Calculated properties

crystal & case & theory & a-axis phonon thermal conductivity κph [W m⁻¹ K⁻¹] & phonon thermal conductivity along b [W m⁻¹ K⁻¹] & c-axis lattice thermal conductivity [W m⁻¹ K⁻¹] \\
\hline
scheelite-type VLuO4 & 600 K & r2SCAN & 3.6 & 3.6 & 3.0 \\